Calculated properties

Calculations on CoCu2 [Fm-3m] with PBE yield a D(E) averaged from about 0.2 eV below to about 0.2 eV above E_F of 1.714 states/eV per atom, an avg. Fermi velocity v_F of 1.539 10⁵ m/s, a spin polarization ratio near the Fermi energy of -77.38 % and a maximum site-projected spin moment of 1.413 μB.